formula; symmetry; functional; remark; mixing enthalpy with respect to I4/mmm TiVNi2Si4 and I4/mmm TiVNi2Ge4 [meV per atom]
TiVNi2SiGe3; C2/m; DFT-r2SCAN; doubtful: the cell and its end members may not have kept one structure; 12.60